DFT results

1. KLiMn2O4 in C2/m, No. 12: r²SCAN+U+rVV10 lowest energy among non-FM spin configurations, referenced to FM -50.2 meV per magnetic atom
2. Na2RuIrO6 in R-3, No. 148: r²SCAN+rVV10 lowest energy among non-FM spin configurations, referenced to FM -227 meV per magnetic atom
3. TiFeAs in I4/mmm, No. 139: r²SCAN (remark: the magnetic order is undecided) lowest energy among non-FM spin configurations, referenced to FM 3 meV per magnetic atom
4. Mn3RhAl4 in Im-3m: r²SCAN lowest energy among non-FM spin configurations, referenced to FM 68 meV per magnetic atom
5. Mn3O2S in C2221, No. 20: PBE lowest energy among non-FM spin configurations, referenced to FM -428 meV per magnetic atom
6. Li2EuSiO4 in I-42m, No. 121: PBE lowest energy among non-FM spin configurations, referenced to FM 2 meV per magnetic atom
7. manganese(III) orthophosphate in P21/c, No. 14: r²SCAN+U+rVV10 lowest energy among non-FM spin configurations, referenced to FM 3.5 meV per magnetic atom
8. AgMnF4 in P-1, No. 2: PBE lowest energy among non-FM spin configurations, referenced to FM 8.4 meV per magnetic atom